Calculated properties

Task: estimate the HSE result for the (100) surface of stannite Ag2CdGeSe4 (I-42m) (14.7 Å film).
Answer: electron affinity (EA) 5.13 eV

Q: What does rev-vdW-DF2 give for a sheet of Sb2S2Te (R-3m) (2 layers)?
A: The electron affinity (EA) is 5.09 eV.

Q: What does HSE give for CdHgS₂(110) surface (I4̄2d) (8.3 Å thick)?
A: The electron affinity (EA) is 4.31 eV.

Q: What does HSE give for the (100) surface of PbCuF4 (C2/m) (11.7 Å film)?
A: The electron affinity (EA) is 4.28 eV.

Task: estimate the LDA result for Cd₅S₂Te₃(100) surface (Imm2) (4.4 Å thick).
Answer: electron affinity (EA) 3.74 eV

Q: What does optB86b-vdW give for CsPbCl₂Br(101) surface (P4/mbm) (9.4 Å thick)?
A: The electron affinity (EA) is 2.88 eV.

Task: estimate the HISS result for a two-dimensional (2D) nanosheet of Pt₃Se₄Te₂ (remark: doubtful).
Answer: electron affinity (EA) 3.87 eV

Q: What does r²SCAN give for the (010) surface of Ga5P3As2 (Cm) (3.9 Å film)?
A: The electron affinity (EA) is 3.62 eV.

Q: What does LDA give for the (010) surface of Rb2H2Te (C2/c) (11.8 Å film)?
A: The electron affinity (EA) is 1.58 eV.

Q: What does r2SCAN+D3(BJ)-ATM give for the (001) surface of Mg2GeO4 (Fddd) (10.8 Å film)?
A: The electron affinity (EA) is 3.40 eV.

Task: estimate the r2SCAN+D3(BJ)-ATM result for a tellurium substitutional on bromine (Te_Br) in a sheet of RhBr₃ (rhodium tribromide) (1-in-24 replacement) (remark: doubtful).
Answer: electron affinity (EA) 5.31 eV

Q: What does GGA-PBEsol give for Na₂AgPO₄(100) surface (I4̄2m) (12.1 Å thick)?
A: The electron affinity (EA) is 3.83 eV.

Q: What does GGA-PBEsol give for a neutral W vacancy (next to 3 S and 3 Se) in a sheet of W2SnS4Se2 (27-atom cell) (remark: doubtful)?
A: The electron affinity (EA) is 5.06 eV.

Task: estimate the r²SCAN result for the (010) surface of Al2NP (Cm) (3.5 Å film).
Answer: electron affinity (EA) 2.99 eV

Task: estimate the r2SCAN+D3(BJ) result for In₄PSb₃(112̄0) surface (R3m) (6.7 Å thick).
Answer: electron affinity (EA) 4.39 eV

Task: estimate the HSE result for MgZnTe₂(010) surface (Pna2₁) (13.3 Å thick).
Answer: electron affinity (EA) 3.01 eV

Q: What does HISS give for CdZnSSe(100) surface (Pmn2₁) (8.1 Å thick)?
A: The electron affinity (EA) is 3.59 eV.

Q: What does HSE give for Ba₂ZnSn(010) surface (P2₁/m) (12.0 Å thick)?
A: The electron affinity (EA) is 2.45 eV.

Q: What does HSE give for stannite copper cadmium germanium sulfide(100) surface (8.2 Å thick)?
A: The electron affinity (EA) is 5.03 eV.

Q: What does r2SCAN+rVV10 give for Mg₂Cd₃S₄Te(112̄0) surface (R3m) (8.3 Å thick)?
A: The electron affinity (EA) is 3.91 eV.

Q: What does GGA-PBEsol give for a (110) film of Al2SbBi (about 9 Å thick, with P for the outermost Bi)?
A: The electron affinity (EA) is 4.24 eV.

Q: What does HISS+SOC give for fergusonite lutetium orthoniobate(010) surface (C2/c) (16.2 Å thick)?
A: The electron affinity (EA) is 3.17 eV.

Task: estimate the r²SCAN result for the (11-20) surface of RbKCd2As2 (P-3m1) (6.8 Å film).
Answer: electron affinity (EA) 3.31 eV

Q: What does r²SCAN give for Cd₃Hg₂S₅(010) surface (Imm2) (10.3 Å thick)?
A: The electron affinity (EA) is 4.54 eV.

Q: What does LDA give for a two-dimensional (2D) nanosheet of Hg₄TeSO₈ (P2) (2-layer-thick film) (remark: doubtful)?
A: The electron affinity (EA) is 6.48 eV.

Task: estimate the LDA result for a (101̄1)-oriented surface of CaTiO₃ (calcium titanium oxide) (R3̄) (17.4 Å thick).
Answer: electron affinity (EA) 1.61 eV

Q: What does HSE12 give for AgZnGaTe₃(010) surface (Cm) (8.7 Å thick)?
A: The electron affinity (EA) is 3.37 eV.

Q: What does GGA-PBEsol give for a two-dimensional (2D) nanosheet of CaOBr (C2/m) (1 monolayer)?
A: The electron affinity (EA) is 4.40 eV.

Q: What does LDA give for a (001)-oriented surface of LiCl (lithium chloride) (P4₂/mnm) (11.8 Å thick)?
A: The electron affinity (EA) is 2.05 eV.

Task: estimate the GGA-PBEsol result for the (010) surface of SrBiO2Br (P21/m) (8.5 Å film).
Answer: electron affinity (EA) 2.43 eV

Task: estimate the HSE result for Sc₄GeO₈(100) surface (C2/m) (10.1 Å thick).
Answer: electron affinity (EA) 3.64 eV

Task: estimate the HSE03+SOC result for Cs₂Li₃I₅(010) surface (C2/m) (4.7 Å thick).
Answer: electron affinity (EA) 1.83 eV